Simulation summary

Cs2Pt3USe6 (space group Fmmm) | hybrid DFT (HSE06) | theoretical lowest direct bandgap: 1.82 eV